## B₃KS₅ (No. 1), +2.4% [010] uniaxial strain
evGW0@r2SCAN results
calculated minimum direct energy gap: 4.734 eV